Computed values

reaction AlH(iPr-amd)* → AlH* + iPr-amd* on Al/Cu-terminated η2-CuAl(001) (axes b < c < a), iPr-amd: N,N'-diisopropylacetamidinate; harmonic transition-state theory on rev-vdW-DF2 (remark: this method missed its lab check on barriers; the barrier may be far too high, as the path may not begin at the reactant's lowest pose); decadic logarithm of the forward rate coefficient in s⁻¹ at 200 °C: 3.9; decadic logarithm of the forward rate coefficient in s⁻¹ at 300 °C: 5.7; decadic logarithm of the forward rate coefficient in s⁻¹ at 400 °C: 7.0; log10 of the backward rate constant in site⁻¹ s⁻¹ at 300 °C and unit coverages: 5.0
Rh (space group Fm-3m), Sb migration by the vacancy mechanism, on Rh's site, paired with a vacancy of Rh; r²SCAN (remark: this method missed its lab check on differences between solutes); activation energy of diffusion with equilibrium vacancies: 3.38 eV; E_a for diffusion at constant c_v: 1.54 eV
near-interfacial interstitial C in a stack of nitrided SiO2 on the polar faces of 4H-SiC, 0.6 Å into the amorphous SiO2 from interface 2, the C face, (000-1), of 4H-SiC against nitrided SiO2, bonded to 2 C at charge +2, bonded to 1 C + 3 Si at charge -2; HSE (remark: one site in one model; shallow levels aren't counted; includes a wider rearrangement of the stack; its rebonding leaves an atom further out short of a bond; the defect moves or rebonds away from this site); thermodynamically stable charge state with E_F at the 4H-SiC valence band maximum: 1 e; defect charge state with the Fermi level at the conduction band edge of 4H-SiC: 0.00 e
rutile TiO2 (space group P42/mnm), Al on Ti's site next to interstitial H, charge +1, spin 1/2, about C1 symmetry, nucleus: Ti with 6 O at 1.83 to 2.16 Å, 2.14 Å from the atom with the most spin; r2SCAN on HSE06 geometries (remark: in a test radical the isotropic part was over 25% off the all-electron value); ⁴⁷Ti isotropic hyperfine coupling constant: 4.00 MHz; axial component of the ⁴⁷Ti hyperfine tensor, (A∥ − a_iso)/2: -0.22 MHz
oxygen interstitial near the heterointerface of an amorphous HfO2 film on amorphous Al2O3, 4.9 Å deep in the a-Al2O3 layer measured from interface 1, with bonds to 2 Al and 1 O when charged 0, and to 3 Al when charged -2; HISS (remark: one site in one model; a metastable level in HSE06; the defect moves or rebonds away from this site; not converged with the cell's size; its depth differs with its charge; the same calculation in HSE06 missed its lab check); (0/-1) charge transition level above the VBM of amorphous HfO2: 2.92 eV; (-1/-2) charge transition level above the VBM of amorphous HfO2: 2.34 eV
gaseous MoCl3(NCMe)2, name: bis(acetonitrile)trichloromolybdenum; ωB97M-V//ωB97X-D3(BJ) (remark: a ground state's spin is unsure); change in anion energy upon optimization from the neutral structure to loosely bound fragments: -1.05 eV
hydroxyl-covered monoclinic HfO2(-111) with OH densities of 2.3 nm⁻² (terminal) and 2.3 nm⁻² (bridging), C atom (bonded to 3 H and C; one of 4 alike) of intact adsorbed SiH2(NEt2)2, 0.57 nm⁻² coverage; r2SCAN on r2SCAN+rVV10 geometries; Q_Bader of C (ground state): 0.01 e; C Bader charge (core-hole state, incl. hole charge): -1.10 e; increase in the adsorbate's Bader electron population with the core hole (an overestimate of the charge transfer): 0.12; initial-state C 1s CLS range over like atoms (max − min): 0.36 eV
MgO (space group #225), interstitial H atom, total magnetization (μB): 1 for q = 0, 0 for q = -1; r²SCAN (remark: one charge is never the lowest (negative U); such values missed their lab check); spectral width of the emission at T = 0 K (h⁺ capture, initial q = -1): 0.75 eV
amorphous oxide with a metal composition of In:Ga:Zn = 3:2:1, O atom (bonded to 3 In and 1 Ga; 2.93 Å from the defect) at an O vacancy with one H 2.9 Å away (charge -1; as H on metal; the missing O was bonded to 1 In, 1 Ga and 2 Zn; the metals nearest to the vacant site are Ga at 1.7 Å, In at 1.9 Å, Zn at 2.2 Å, Zn at 2.3 Å and In at 3.6 Å); LAK on r2SCAN geometries (remark: such values missed their lab check; a learned potential made the glass; it may ionize in a larger cell; metals trap two of the electrons, and in HSE06 such forms are almost never as stable as charge +1); ¹⁷O quadrupole coupling C_Q (eQV_zz/h): 1.28 MHz
wurtzite GaN (space group P63mc), Ca on Ga's site next to Sc on Ga's site, charge +1, spin 1, about Cs symmetry, nucleus: Ga with 4 N at 1.91 to 1.99 Å, 1.99 Å from the atom with the most spin, mean of 2 alike; PBEsol on HSE06 geometries; ⁶⁹Ga quadrupole coupling constant: 16.1 MHz; ∫(ρ↑ − ρ↓) dV over the atom's Voronoi cell: 0.000 electrons
β-Ga2O3, defect pair of a N-on-O substitution and a Zn-on-Ga substitution, charge +3, at a 4-fold site of Ga and a 3-fold site of O, C1 but nearly Cs symmetry, local vibrational mode: the highest of 2; r²SCAN (remark: its lab check passed, but had no case like this); harmonic wavenumber shift Δν for ¹⁵N-for-¹⁴N substitution at the defect's nitrogen atom: -20.6 cm-1
Al3Ti (space group #139), atomic site-swapping disorder, D0₂₂, long-range order parameter S = 0.75 (S = 1 fully ordered, S = 0 random), ferromagnetic starting moments; r2SCAN on PBEsol geometries (remark: this functional tends to overestimate metals' moments; relaxed without spin); electronic density of states at the Fermi energy, N(E_F): 0.45 states/(eV atom); total energy per atom referenced to the perfect lattice: 0.111 eV per atom
BN (space group #216), defect pair of an interstitial H atom and an interstitial H atom, charge +1, spin 1/2, about C3v symmetry, nucleus: H with 1 B at 1.31 Å, part of the defect and with the most spin; PBEsol on HSE06 geometries (remark: this charge is never the stable one); ¹H Fermi contact coupling: 760 MHz; electron–nuclear dipolar coupling A_dip of ¹H (A∥ = A_iso + 2A_dip): 24.8 MHz; ∫(ρ↑ − ρ↓) dV over the atom's Voronoi cell: 0.297 electrons
SiH3SiH2SiH2 adsorbed on Ru/Si-terminated CsCl-type RuSi(110) precovered with 7.2 Cl per nm², 0.97 nm² cell; r2SCAN+rVV10//rev-vdW-DF2 (remark: the same calculation in rev-vdW-DF2 missed its lab check on clean surfaces; the surface itself rearranges; the layer rearranges into a higher form than its reference, and a lower one may exist); E_form using SiH4 gas and H2 gas as references: -0.97 eV
(2×1) phase of Cl-covered Ge(001), reaction SiH2(g) + Cl* → SiH2Cl* (insertion in a surface bond) at a surface Ge atom, surface supercell of 2.56 nm²; HSE06-D3(BJ)//r2SCAN+rVV10 (remark: not checked against measurements; a barrierless path may exist; a lower path may exist; a structure isn't fully relaxed; other bonds change too); transition-state energy relative to the separated reactants: -0.99 eV
diffusion of the pair of substitutional W and a vacancy on Al sites along the coincidence interface of Al3Sc(111) with O-terminated α-quartz SiO2(0001), 3:4 lattice match, 30° rotation, strains of 1.7% and 1.7% in SiO2; GGA-PBEsol (remark: the same calculation in r2SCAN missed its lab check; an idealized interface; the defect's lowest form includes an antisite, and might come apart; a lower structure may exist); E_segr vs the same defect in bulk Al3Sc (<0 = bound): -2.34 eV
amorphous In2O3 capped with amorphous HfO2, added F atom (bonded to 2 Hf at 2.11 Å with an angle of 139°; 5.5 Å into the amorphous HfO2 from the interface) at an O vacancy with added F (charge +1; 5.5 Å into the amorphous HfO2 from the interface) in a stack; r2SCAN ΔSCF on HSE06 geometries (remark: atoms' shifts narrowly missed their lab check; one small model of the interface); F 1s core-level binding energy referenced to the a-In2O3 VBM (calibrated against one experimental line): 684.08 eV
(2×1)-reconstructed Si(100) surface with each dimer atom capped by one F, C atom (bonded to 3 H and N; C-N 1.47 Å; one of 2 alike) of intact adsorbed Zr(NMe2)4, 0.85 nm⁻² coverage; HSE06 ΔSCF on r2SCAN+rVV10 geometries (remark: not checked against measurements; at best metastable, as a reacted form is lower); C 1s chemical shift relative to C bonded to 3 H and N in gaseous tetrakis(dimethylamido)zirconium, averaged over 8 such atoms: 0.67 eV
β-Si3N4 (space group P63/m), Re on Si's site, charge 0, spin 1/2, about Cs symmetry, nucleus: Si with 4 N at 1.72 to 1.73 Å, 5.28 Å from the atom with the most spin, mean of 2 alike; DD-PBE0 on HSE06 geometries; ∫(ρ↑ − ρ↓) dV over the atom's Voronoi cell: 0.001 electrons
surface-hydroxylated α-Al2O3(0001) with bridge-bonded OH at an areal density of 15.3 nm⁻², band of the Hf-O stretch of OH bonded to Hf (mixed with the symmetric Al-O stretch of OH bonded to two Al and Hf; one mode per cell) at the reacting site after the step O-HfCl3* + H2O → O-HfCl2(OH)* + HCl (earlier: HfCl4 binds at O-H and loses Cl as HCl), simulation cell of 1.4 nm²; rev-vdW-DF2 (remark: such values missed their lab check in r2SCAN+rVV10; the product may have lower forms; less sure, as it couples to atoms that were held); ω_harm: 580 cm-1
amorphous oxide with a metal composition of In:Ga:Zn = 1:1:2, In atom (bonded to 4 O; to 5 O without the defect; 2.22 Å from the defect) at an O vacancy (charge 0; the missing O was bonded to 2 In and 1 Ga; nearest metals Ga at 1.5 Å, In at 1.7 Å, In at 2.2 Å, Ga at 3.3 Å and Ga at 3.5 Å); LAK on r2SCAN geometries (remark: such values missed their lab check, which had only other elements; a learned potential made the glass); QCC C_Q for In-115: 242 MHz
the gas-phase dissociative electron attachment e⁻ + CoCp(PF3) → CoCp + PF3⁻; B2GP-PLYP-D3(BJ)//ωB97X-D3(BJ) (remark: not checked against measurements); thermochemical reaction threshold ΔE(0 K): 2.36 eV
cyclo[C(CHC)CHCHCHCH]* -> cyclo[C(CHC)CCHCHCH]* + H* on Al-terminated Ni2Al3(10-11); r2SCAN+rVV10//rev-vdW-DF2 (remark: the same calculation in rev-vdW-DF2 missed its lab check); E_a from the adsorbed reactant: 1.52 eV
3C-SiC (space group F-43m), interstitial N, net spin 1 μB at charge +2 and 0 μB at charge +1; DD-r2SCAN + one-dimensional multiphonon theory with HSE06 coupling (remark: the spin is unsure; a lower electronic state was found; other routes probably dominate; such values missed their lab check badly, and real capture can be far faster); hole-capture cross section of the +1 charge state at 300 K, direct multiphonon process: 2.5e-19 cm²